Crystal	Space group	Case	Theory	Remark	Result
gas-phase reaction Ni(dmap)2 → NiH(dmap) + CH3N(CH3)CH2C(CH3)O	-	dmap: 1-dimethylamino-2-propoxide	transition-state theory on PBE0-D3(BJ)//ωB97M-V with Lindemann falloff	the same calculation in ωB97M-V missed its lab check on main-group rates; the saddle lies below the separated products; a ground state's spin is unsure; the products need a change of spin	log10 of the rate constant in s⁻¹ (300 °C, in 100 Pa of N2) -0.3
quartz (SiO2)	P3_221	nitrogen atom occupying an oxygen lattice site next to a boron atom occupying a silicon lattice site, charge -1, spin 1/2, about C1 symmetry, nucleus: O with 2 Si at 1.60 to 1.63 Å, 2.73 Å from the atom with the most spin, the higher in isotropic coupling's size of 2 such	r2SCAN on HSE06 geometries	-	quadrupole coupling eQVzz/h of ¹⁷O -5.05 MHz; net spin on the atom (in its Voronoi cell) 0.031 electrons